{"compound": "Tl2Ga2SeS3", "space_group": "Pma2", "method": "PET-OMAD-S (machine-learned potential)", "atomic volume [A^3/atom]": 23.6}